Computed values

formula & symmetry & case & functional & remark & highest zone-center phonon [cm⁻¹] \\
\hline
Al$_2$NiRu & P4/mmm & biaxial ε$_∥$ = +0.8%, (001) plane & MACE-MPA-0 (machine-learned potential) & without LO-TO splitting & 374 \\